Relaxed structures from a DFT study of these cases:
- an O vacancy with added 2 H near the interface of orthorhombic Hf0.5Zr0.5O2(100) on amorphous SiO2
- an O vacancy near the interface of orthorhombic Hf0.5Zr0.5O2(100) on amorphous SiO2

They can include metastable forms and reference structures, such as a clean host or a free molecule. Learned potentials proposed many of the starting structures, and made any amorphous part.

A periodic cell (H2Hf25O173Si37Zr25, charge +2), relaxed in r2SCAN:
262
Lattice="11.3069 0 0 0.0483 11.343 0 0 0 25.8547" pbc="T T T"
O 9.679 8.005 -0.001
O 11.184 10.294 0.023
O 6.735 1.079 0.151
O 2.866 6.02 0.171
O 4.947 7.657 0.205
O 9.307 1.893 0.282
O 0.322 6.777 0.321
O 7.262 8.84 0.256
O 4.875 4.117 0.415
O 2.45 10.924 0.357
Zr 2.445 1.85 0.922
Zr 9.118 4.123 0.926
Hf 1.082 4.962 0.886
Hf 3.562 9.293 1.001
Zr 11.296 8.621 1.158
Zr 6.841 10.703 1.248
Zr 4.649 5.856 1.273
Hf 10.48 0.625 1.416
Hf 5.928 2.78 1.351
Hf 8.24 7.41 1.4
O 8.809 10.742 1.739
O 4.267 1.597 1.778
O 10.925 3.695 1.817
O 6.587 6.224 1.892
O 1.867 8.46 1.87
O 7.706 3.337 2.431
O 2.049 3.432 2.429
O 5.345 10.105 2.406
O 0.952 1.108 2.458
O 8.907 5.621 2.586
O 4.188 7.933 2.633
O 9.931 7.941 2.556
O 6.507 1.035 2.738
O 3.263 5.608 2.696
O 11.062 10.248 2.671
O 0.727 6.133 2.94
O 5.313 4.015 3.024
O 7.506 8.678 2.983
O 3.027 10.738 3.042
O 9.803 1.623 3.109
Zr 4.614 0.519 3.603
Zr 0.287 2.862 3.593
Zr 7.076 5.115 3.636
Zr 2.428 7.36 3.568
Zr 9.291 9.725 3.693
Hf 5.664 8.614 3.943
Hf 7.966 1.822 4.005
Hf 3.444 4.072 4
Hf 10.334 6.313 3.992
Hf 1.271 10.904 3.967
O 3.507 1.994 4.466
O 10.34 4.252 4.505
O 1.247 8.803 4.495
O 8.102 11.107 4.529
O 5.853 6.545 4.553
O 0.531 1.3 5.037
O 5.088 10.347 5.04
O 7.314 3.563 5.066
O 2.764 5.839 5.143
O 9.59 8.115 5.061
O 1.693 3.579 5.234
O 8.461 5.849 5.228
O 3.921 8.116 5.218
O 6.192 1.305 5.336
O 10.73 10.398 5.263
O 4.71 4.283 5.716
O 0.187 6.524 5.728
O 6.961 8.807 5.69
O 2.487 11.085 5.73
O 9.187 2.023 5.76
Zr 4.505 6.372 6.183
Zr 2.315 1.82 6.284
Zr 9.146 4.082 6.255
Zr 0.116 8.648 6.256
Zr 6.879 10.902 6.279
Hf 10.393 0.636 6.605
Hf 5.867 2.882 6.649
Hf 8.206 7.476 6.551
Hf 3.672 9.706 6.604
Hf 1.372 5.143 6.673
H 6.439 6.219 7.116
O 1.983 8.543 7.123
O 4.149 1.767 7.202
O 10.957 3.999 7.18
O 8.701 10.83 7.173
O 0.847 1.14 7.614
O 9.927 7.959 7.638
O 7.654 3.44 7.718
O 3.178 5.663 7.719
O 5.426 10.258 7.686
O 8.731 5.729 7.813
O 4.381 7.924 7.829
O 11.068 10.22 7.821
O 2.003 3.406 7.95
O 6.543 1.183 7.988
O 7.525 8.535 8.304
O 9.789 1.741 8.43
O 5.276 4.007 8.417
O 0.772 6.277 8.36
O 3.089 10.809 8.388
H 5.067 6.567 8.8
Zr 7.082 5.068 8.941
Zr 2.508 7.462 8.88
Zr 9.244 9.737 8.885
Zr 4.76 0.686 8.98
Zr 0.194 2.889 8.969
Hf 10.225 6.426 9.182
Hf 1.234 10.845 9.155
Hf 5.731 8.839 9.292
Hf 7.975 1.874 9.371
Hf 3.431 4.051 9.366
O 5.686 6.558 9.551
O 1.21 8.778 9.637
O 10.286 4.361 9.807
O 3.547 1.999 10.011
O 8.274 11.257 9.959
O 0.642 1.225 10.134
O 9.627 8.153 10.225
O 2.732 5.844 10.274
O 5.154 10.517 10.295
O 7.342 3.676 10.414
O 8.403 5.976 10.393
O 10.723 10.387 10.368
O 3.966 8.201 10.48
O 1.609 3.565 10.641
O 6.209 1.471 10.663
O 7.044 8.974 10.899
O 11.305 6.54 11.024
O 4.688 4.337 11.058
O 2.253 10.841 11.131
O 9.195 2.199 11.165
Zr 2.192 1.559 11.55
Zr 9.072 4.276 11.528
Zr 4.382 6.42 11.515
Zr 0.168 8.672 11.463
Hf 10.051 0.413 11.703
Zr 6.766 10.982 11.73
Hf 8.262 7.583 11.823
Hf 1.231 5.277 11.888
O 6.357 6.476 12.064
Hf 5.893 3.046 12.154
O 1.902 8.197 12.225
Hf 3.371 9.551 12.347
O 10.882 3.991 12.532
O 0.298 1.482 12.644
O 8.504 11.117 12.6
O 3.015 5.795 12.89
O 9.908 8.197 12.875
O 3.497 0.944 12.97
O 8.763 5.834 12.978
O 11.02 10.319 12.956
O 5.208 10.381 13.128
O 6.104 1.272 13.177
O 7.447 3.837 13.219
O 4.603 7.788 13.189
O 1.903 3.276 13.292
Si 0.291 2.873 13.452
Si 6.112 7.301 13.527
O 7.302 8.342 13.486
O 4.518 3.409 13.589
Si 4.817 0.494 13.827
O 0.798 5.86 13.802
Si 10.355 9.276 14.036
Si 7.804 5.184 14.148
O 2.69 9.857 14.173
Si 3.159 3.491 14.431
Si 2.269 6.11 14.385
O 6.467 6.061 14.545
O 0.327 8.679 14.803
O 11.024 2.685 14.892
O 9.221 9.604 15.131
O 2.875 4.864 15.223
O 2.561 7.441 15.217
Si 1.881 8.918 15.204
O 4.763 0.649 15.443
O 2.853 2.307 15.487
O 8.67 5.004 15.482
O 0.361 0.278 15.973
Si 11.053 1.748 16.218
Si 4.093 1.807 16.404
O 9.521 7.353 16.433
O 5.031 3.142 16.54
O 9.499 1.549 16.603
Si 9.216 8.942 16.636
Si 9.407 5.77 16.731
O 1.793 9.545 16.703
O 10.795 4.991 17.03
Si 0.555 10.49 17.157
O 0.539 2.616 17.324
O 7.482 3.063 17.292
O 7.79 9.143 17.421
O 10.463 9.672 17.393
Si 6.029 3.574 17.749
O 3.668 1.37 17.903
Si 8.676 2.155 17.854
Si 11.068 3.8 18.119
O 6.09 5.151 18.138
O 8.629 5.57 18.111
O 0.876 11.321 18.504
O 8.045 0.93 18.679
O 9.713 3.087 18.693
Si 7.077 8.911 18.896
O 5.56 2.738 19.047
Si 7.327 5.803 19.005
O 5.465 9.07 19.181
O 0.646 4.332 19.331
O 7.3 7.374 19.294
Si 4.259 1.835 19.364
O 1.263 6.906 19.686
O 7.81 9.94 19.905
Si 8.44 0.056 19.976
Si 0.311 10.951 19.976
O 0.537 9.373 20.097
O 10.069 11.274 20.074
O 4.735 0.531 20.163
O 3.29 2.651 20.393
O 7.471 5.048 20.419
Si 1.148 5.437 20.362
O 3.08 8.736 20.397
Si 1.548 8.237 20.571
Si 4.686 8.792 20.6
O 2.616 5.097 20.914
O 0.999 0.449 21.124
O 5.073 4.376 21.177
O 7.967 0.867 21.266
O 5.182 7.431 21.337
Si 3.567 3.913 21.408
Si 4.699 0.146 21.739
Si 6.575 4.606 21.685
O 0.173 5.521 21.661
O 5.063 9.917 21.712
O 1.105 7.929 22.108
O 7.193 3.242 22.265
O 3.269 0.413 22.384
Si 7.233 1.648 22.431
Si 1.698 0.653 22.544
O 5.753 1.025 22.594
O 6.491 5.754 22.832
Si 0.454 6.617 22.822
Si 5.464 7.008 22.875
O 3.391 3.682 23.014
O 1.405 2.131 23.145
O 4.087 6.677 23.652
O 10.4 6.791 23.677
O 6.185 8.203 23.733
O 1.222 10.926 23.661
O 8.111 1.403 23.78
O 1.597 6.186 23.878
Si 2.525 2.854 24.1
Si 2.819 6.934 24.649
O 3.331 1.748 24.956
O 2.647 8.467 25.154
Si 5.895 8.675 25.227
Si 1.141 11.115 25.241
Si 7.934 1.913 25.269
Si 10.18 6.457 25.255
O 1.88 3.59 25.46
O 10.674 4.797 25.494
O 7.439 3.415 25.643
O 5.218 10.103 25.616
O 0.605 1.241 25.782
O 8.637 5.912 25.825

A periodic cell (H2Hf25O173Si37Zr25, charge +2), relaxed in r2SCAN:
262
Lattice="11.3069 0 0 0.0483 11.343 0 0 0 25.8547" pbc="T T T"
O 9.685 8.007 -0.001
O 11.19 10.295 0.023
O 6.737 1.082 0.151
O 2.869 6.02 0.176
O 4.946 7.659 0.208
O 9.31 1.895 0.281
O 0.325 6.776 0.323
O 7.264 8.838 0.255
O 4.878 4.12 0.417
O 2.456 10.926 0.357
Zr 2.451 1.854 0.92
Zr 9.121 4.125 0.927
Hf 1.085 4.962 0.885
Hf 3.566 9.295 1.008
Zr 11.306 8.622 1.158
Zr 6.843 10.703 1.244
Zr 4.651 5.857 1.277
Hf 10.485 0.627 1.413
Hf 5.931 2.783 1.352
Hf 8.245 7.413 1.401
O 8.813 10.743 1.737
O 4.271 1.597 1.775
O 10.929 3.697 1.816
O 6.588 6.231 1.897
O 1.873 8.459 1.877
O 7.709 3.338 2.428
O 2.057 3.436 2.429
O 5.349 10.103 2.402
O 0.958 1.111 2.454
O 8.91 5.624 2.586
O 4.192 7.934 2.64
O 9.939 7.943 2.555
O 6.511 1.036 2.737
O 3.27 5.612 2.705
O 11.067 10.251 2.669
O 0.735 6.133 2.945
O 5.316 4.018 3.027
O 7.513 8.678 2.984
O 3.032 10.74 3.038
O 9.809 1.626 3.105
Zr 4.618 0.52 3.601
Zr 0.297 2.865 3.589
Zr 7.075 5.122 3.64
Zr 2.438 7.358 3.58
Zr 9.296 9.729 3.69
Hf 5.67 8.608 3.946
Hf 7.973 1.823 3.998
Hf 3.452 4.082 4.013
Hf 10.339 6.316 3.989
Hf 1.276 10.907 3.965
O 3.52 2.002 4.47
O 10.348 4.255 4.503
O 1.259 8.809 4.499
O 8.111 11.11 4.527
O 5.859 6.544 4.569
O 0.537 1.304 5.03
O 5.093 10.345 5.032
O 7.318 3.562 5.057
O 9.597 8.119 5.06
O 1.699 3.583 5.238
O 2.777 5.846 5.16
O 8.469 5.85 5.227
O 3.934 8.112 5.232
O 6.197 1.303 5.334
O 10.737 10.402 5.261
O 4.719 4.29 5.727
O 0.191 6.53 5.726
O 6.971 8.812 5.688
O 2.493 11.094 5.726
O 9.195 2.027 5.752
Zr 9.153 4.083 6.246
Zr 4.518 6.38 6.233
Zr 2.32 1.823 6.283
Zr 0.124 8.651 6.256
Zr 6.886 10.9 6.277
Hf 8.217 7.481 6.546
Hf 10.398 0.642 6.598
Hf 5.867 2.876 6.638
Hf 3.679 9.708 6.598
Hf 1.371 5.151 6.676
H 6.459 6.241 7.12
O 1.985 8.554 7.129
O 4.152 1.771 7.207
O 10.96 4.001 7.18
O 8.707 10.848 7.175
O 0.847 1.147 7.605
O 9.932 7.963 7.642
O 7.651 3.438 7.696
O 3.163 5.67 7.731
O 5.426 10.266 7.671
O 8.738 5.731 7.812
O 4.378 7.945 7.828
O 11.071 10.223 7.817
O 6.545 1.183 7.988
O 2.01 3.411 7.959
O 7.538 8.564 8.291
O 9.792 1.754 8.43
O 5.273 4.027 8.407
O 0.769 6.281 8.364
O 3.094 10.821 8.388
Zr 7.063 5.078 8.892
Zr 2.541 7.463 8.877
Zr 9.251 9.742 8.879
Zr 4.761 0.685 8.98
Zr 0.198 2.896 8.964
Hf 1.238 10.841 9.146
Hf 10.228 6.436 9.187
Hf 5.723 8.81 9.257
Hf 7.974 1.883 9.36
Hf 3.434 4.078 9.369
O 5.834 6.633 9.647
O 1.22 8.773 9.638
O 10.292 4.37 9.818
O 3.569 2.019 10.035
O 8.295 11.268 9.972
O 0.667 1.233 10.115
O 9.641 8.168 10.235
O 2.697 5.856 10.295
O 5.165 10.504 10.279
O 7.329 3.691 10.39
O 8.4 5.991 10.4
O 10.734 10.396 10.363
H 6.324 6.643 10.516
O 3.958 8.205 10.485
O 6.211 1.472 10.649
O 1.607 3.568 10.653
O 7.05 8.957 10.902
O 11.296 6.55 11.043
O 4.687 4.389 11.058
O 2.231 10.837 11.127
O 9.174 2.204 11.165
Zr 2.184 1.562 11.543
Zr 9.052 4.28 11.514
Zr 0.196 8.688 11.461
Zr 4.284 6.448 11.556
Hf 10.02 0.406 11.69
Zr 6.765 10.968 11.709
Hf 1.187 5.262 11.904
Hf 8.307 7.606 11.851
Hf 5.876 3.048 12.123
O 6.335 6.492 12.059
O 1.927 8.207 12.237
Hf 3.368 9.6 12.371
O 10.853 3.981 12.543
O 0.275 1.475 12.617
O 8.495 11.09 12.605
O 2.968 5.778 12.921
O 9.94 8.196 12.894
O 3.481 0.855 12.961
O 8.746 5.837 12.977
O 11.025 10.329 12.954
O 5.238 10.362 13.134
O 6.089 1.276 13.151
O 7.418 3.843 13.202
O 4.589 7.789 13.215
O 1.874 3.247 13.299
Si 0.26 2.848 13.449
Si 6.105 7.315 13.529
O 7.311 8.338 13.501
O 4.474 3.374 13.552
Si 4.828 0.48 13.819
O 0.758 5.843 13.829
Si 10.373 9.291 14.045
Si 7.784 5.181 14.14
O 2.709 9.842 14.211
Si 3.135 3.463 14.427
Si 2.226 6.084 14.42
O 6.446 6.058 14.528
O 0.339 8.692 14.817
O 10.995 2.645 14.887
O 9.232 9.613 15.135
O 2.847 4.829 15.234
O 2.542 7.412 15.245
Si 1.891 8.903 15.232
O 4.781 0.643 15.434
O 2.849 2.273 15.481
O 8.647 4.999 15.475
O 0.361 0.257 15.982
Si 11.042 1.722 16.224
Si 4.098 1.792 16.396
O 9.513 7.347 16.417
O 5.025 3.137 16.525
O 9.492 1.513 16.618
Si 9.217 8.936 16.636
Si 9.396 5.764 16.718
O 1.8 9.527 16.732
O 10.783 4.979 17.009
Si 0.557 10.473 17.171
O 0.527 2.608 17.317
O 7.477 3.053 17.274
O 7.79 9.139 17.419
O 10.466 9.652 17.403
Si 6.026 3.571 17.732
O 3.678 1.355 17.896
Si 8.663 2.144 17.854
Si 11.055 3.795 18.107
O 6.091 5.148 18.119
O 8.628 5.569 18.104
O 0.877 11.313 18.512
O 8.018 0.935 18.69
O 9.701 3.083 18.684
Si 7.072 8.906 18.892
O 5.558 2.742 19.034
Si 7.323 5.798 18.996
O 5.459 9.065 19.177
O 0.628 4.337 19.319
O 7.293 7.368 19.287
Si 4.264 1.831 19.356
O 1.251 6.907 19.684
O 7.801 9.934 19.903
Si 8.427 0.052 19.977
Si 0.301 10.95 19.981
O 0.526 9.373 20.113
O 10.057 11.273 20.054
O 4.75 0.534 20.16
O 3.289 2.644 20.381
O 7.464 5.041 20.408
Si 1.138 5.435 20.355
O 3.073 8.733 20.389
Si 1.543 8.234 20.573
Si 4.68 8.789 20.597
O 2.609 5.088 20.895
O 0.974 0.454 21.132
O 5.067 4.374 21.166
O 7.966 0.853 21.276
O 5.175 7.429 21.337
Si 3.561 3.908 21.396
Si 4.697 0.145 21.735
Si 6.568 4.601 21.676
O 0.174 5.515 21.662
O 5.054 9.915 21.708
O 1.111 7.92 22.111
O 7.186 3.236 22.254
O 3.261 0.417 22.365
Si 7.228 1.643 22.433
Si 1.692 0.655 22.543
O 5.748 1.019 22.598
O 6.487 5.749 22.824
Si 0.457 6.611 22.824
Si 5.461 7.005 22.874
O 3.386 3.681 23.003
O 1.401 2.132 23.146
O 4.086 6.675 23.655
O 10.403 6.789 23.677
O 6.185 8.198 23.733
O 1.229 10.924 23.661
O 8.11 1.407 23.781
O 1.599 6.181 23.882
Si 2.525 2.855 24.096
Si 2.82 6.933 24.653
O 3.333 1.75 24.95
O 2.645 8.466 25.158
Si 5.896 8.674 25.227
Si 1.148 11.115 25.241
Si 7.936 1.916 25.27
Si 10.182 6.457 25.256
O 1.884 3.591 25.457
O 10.675 4.797 25.494
O 7.441 3.418 25.642
O 5.222 10.103 25.613
O 0.61 1.242 25.779
O 8.639 5.914 25.825

A periodic cell (H2Hf25O173Si37Zr25, charge +2), relaxed in r2SCAN:
262
Lattice="11.3069 0 0 0.0483 11.343 0 0 0 25.8547" pbc="T T T"
O 9.661 8.001 0.006
O 11.173 10.286 0.025
O 6.712 1.075 0.144
O 2.846 6.016 0.194
O 4.926 7.647 0.21
O 9.285 1.886 0.283
O 7.24 8.831 0.257
O 4.855 4.122 0.421
O 0.29 6.759 0.353
O 2.437 10.925 0.364
Zr 2.431 1.849 0.919
Zr 9.095 4.116 0.929
Hf 1.062 4.939 0.876
Hf 3.544 9.293 1.016
Zr 11.277 8.616 1.166
Zr 6.82 10.699 1.24
Hf 5.906 2.78 1.348
Zr 4.627 5.855 1.293
Hf 10.462 0.619 1.415
Hf 8.22 7.407 1.407
O 8.789 10.734 1.733
O 4.249 1.588 1.771
O 10.906 3.688 1.814
O 6.563 6.228 1.915
O 1.846 8.454 1.883
O 7.683 3.334 2.429
O 2.036 3.439 2.413
O 5.326 10.1 2.401
O 0.938 1.103 2.46
O 8.885 5.615 2.588
O 4.171 7.93 2.635
O 9.91 7.933 2.565
O 6.484 1.027 2.723
O 3.251 5.614 2.731
O 11.039 10.243 2.671
O 5.293 4.007 3.03
O 0.705 6.126 3.002
O 7.485 8.666 2.989
O 3.006 10.719 3.044
O 9.787 1.614 3.107
Zr 4.595 0.515 3.601
Zr 0.282 2.861 3.588
Zr 2.411 7.363 3.585
Zr 7.051 5.121 3.653
Zr 9.269 9.715 3.694
Hf 5.637 8.612 3.944
Hf 7.941 1.8 3.978
Hf 3.437 4.077 4.021
Hf 10.29 6.299 4.002
Hf 1.248 10.894 3.967
O 3.487 1.992 4.448
O 10.296 4.223 4.491
O 1.198 8.772 4.51
O 8.063 11.088 4.506
O 5.824 6.55 4.588
O 0.504 1.301 5.032
O 5.068 10.348 5.034
O 7.301 3.537 5.063
O 9.562 8.109 5.076
O 1.696 3.576 5.222
O 8.399 5.836 5.221
O 2.733 5.86 5.191
O 3.895 8.122 5.219
O 6.165 1.311 5.315
O 10.707 10.396 5.265
O 4.704 4.301 5.728
O 6.938 8.816 5.69
O 2.451 11.08 5.72
O 9.115 1.959 5.764
O 0.061 6.466 5.827
Zr 9.111 3.991 6.234
Zr 4.483 6.398 6.235
Zr 2.313 1.803 6.281
Zr 0.087 8.663 6.286
Zr 6.866 10.93 6.277
Hf 10.397 0.632 6.603
Hf 5.878 2.896 6.642
Hf 8.16 7.515 6.556
Hf 3.668 9.721 6.61
Hf 1.367 5.111 6.686
H 10.067 6.03 7.008
O 11.001 3.844 7.105
O 1.945 8.568 7.137
O 4.151 1.718 7.16
H 6.547 6.203 7.235
O 8.688 10.831 7.169
O 9.28 5.732 7.548
O 0.849 1.129 7.611
O 3.156 5.667 7.746
O 9.898 8.036 7.678
O 5.431 10.284 7.67
O 7.603 3.633 7.795
O 4.327 7.989 7.793
O 11.053 10.25 7.827
O 6.568 1.238 7.964
O 2.011 3.398 7.958
O 7.519 8.546 8.299
O 9.766 1.769 8.403
O 5.14 3.897 8.383
O 0.766 6.256 8.375
O 3.087 10.825 8.393
Zr 0.169 2.887 8.948
Zr 2.524 7.471 8.883
Zr 9.231 9.764 8.893
Zr 4.771 0.701 8.976
Zr 6.596 5.037 9.248
Hf 1.234 10.844 9.153
Hf 10.273 6.493 9.301
Hf 5.711 8.783 9.27
Hf 7.977 1.921 9.369
Hf 3.338 4.078 9.396
O 5.638 6.705 9.626
O 1.174 8.76 9.644
O 10.363 4.407 9.829
O 3.57 2.023 10.048
O 8.274 11.302 9.954
O 0.674 1.246 10.114
O 2.72 5.871 10.314
O 8.405 5.975 10.296
O 9.622 8.206 10.28
O 5.16 10.522 10.267
O 10.723 10.425 10.374
O 7.358 3.65 10.529
O 3.89 8.284 10.5
O 6.21 1.481 10.644
O 1.643 3.58 10.669
O 4.91 4.459 10.88
O 7.042 8.99 10.9
O 9.265 2.233 11.118
O 11.316 6.578 11.095
O 2.218 10.841 11.137
Zr 9.114 4.307 11.496
Zr 4.426 6.526 11.466
Zr 0.181 8.727 11.502
Zr 2.194 1.559 11.551
Hf 10.041 0.436 11.71
Zr 6.762 10.977 11.696
Hf 8.256 7.596 11.822
Hf 1.257 5.296 11.924
O 6.391 6.466 12.106
Hf 5.944 3.048 12.16
O 1.898 8.245 12.281
Hf 3.368 9.601 12.364
O 0.3 1.501 12.638
O 10.89 4.017 12.558
O 8.488 11.16 12.595
O 3.059 5.817 12.871
O 9.911 8.211 12.895
O 3.492 0.89 12.969
O 8.773 5.834 12.952
O 11.005 10.347 12.982
O 5.237 10.38 13.127
O 6.1 1.288 13.169
O 4.636 7.813 13.183
O 1.899 3.294 13.296
O 7.463 3.83 13.264
Si 0.29 2.883 13.46
O 4.48 3.433 13.471
O 7.323 8.351 13.495
Si 6.135 7.306 13.55
Si 4.831 0.487 13.823
O 0.851 5.871 13.832
Si 10.358 9.284 14.058
Si 7.832 5.192 14.15
O 2.711 9.885 14.207
Si 3.173 3.51 14.401
Si 2.336 6.134 14.377
O 6.504 6.076 14.577
O 0.342 8.696 14.814
O 11.034 2.676 14.902
O 2.949 4.884 15.208
O 2.602 7.461 15.222
Si 1.898 8.929 15.218
O 9.227 9.614 15.155
O 4.785 0.657 15.436
O 2.883 2.321 15.453
O 8.719 5.023 15.472
O 0.377 0.276 15.993
Si 11.06 1.742 16.23
Si 4.111 1.82 16.386
O 5.05 3.155 16.515
O 9.545 7.363 16.453
O 9.505 1.539 16.61
Si 9.428 5.779 16.74
Si 9.226 8.948 16.658
O 1.803 9.536 16.725
O 10.81 4.995 17.054
Si 0.569 10.486 17.175
O 0.542 2.612 17.337
O 7.492 3.078 17.278
O 7.796 9.142 17.438
O 10.472 9.678 17.414
Si 6.038 3.587 17.734
O 3.669 1.389 17.88
Si 8.672 2.157 17.85
Si 11.069 3.794 18.133
O 6.096 5.161 18.132
O 8.632 5.577 18.111
O 0.9 11.306 18.526
O 8.017 0.942 18.672
O 9.709 3.083 18.696
Si 7.068 8.91 18.905
O 5.559 2.748 19.027
Si 7.332 5.808 19.007
O 5.45 9.051 19.175
Si 4.257 1.846 19.345
O 7.304 7.377 19.312
O 0.638 4.314 19.356
O 1.231 6.899 19.697
O 7.775 9.957 19.913
Si 8.421 0.066 19.966
Si 0.293 10.944 19.983
O 10.05 11.272 20.031
O 4.728 0.538 20.141
O 0.506 9.367 20.13
O 3.286 2.66 20.373
O 7.469 5.046 20.419
Si 1.134 5.431 20.378
O 3.056 8.73 20.385
Si 1.528 8.229 20.581
Si 4.663 8.784 20.592
O 2.609 5.103 20.92
O 0.952 0.45 21.141
O 5.067 4.377 21.167
O 7.978 0.886 21.261
O 5.15 7.426 21.341
Si 3.561 3.914 21.399
Si 4.684 0.148 21.716
Si 6.566 4.609 21.682
O 0.165 5.509 21.682
O 5.038 9.918 21.694
O 1.108 7.913 22.124
O 7.179 3.246 22.271
O 3.252 0.422 22.356
Si 7.223 1.65 22.424
Si 1.682 0.652 22.545
O 5.744 1.02 22.572
O 6.473 5.755 22.83
Si 0.445 6.609 22.84
Si 5.438 7.003 22.877
O 3.387 3.671 23.004
O 1.391 2.13 23.145
O 4.065 6.668 23.663
O 10.389 6.792 23.689
O 6.157 8.201 23.733
O 1.225 10.921 23.666
O 8.092 1.399 23.778
O 1.577 6.176 23.906
Si 2.517 2.85 24.092
Si 2.804 6.927 24.667
O 3.319 1.746 24.952
O 2.624 8.46 25.169
Si 5.871 8.666 25.23
Si 1.13 11.11 25.245
Si 7.913 1.908 25.266
Si 10.159 6.449 25.265
O 1.865 3.587 25.446
O 10.649 4.786 25.488
O 7.419 3.41 25.641
O 5.196 10.095 25.617
O 0.589 1.236 25.782
O 8.615 5.907 25.832
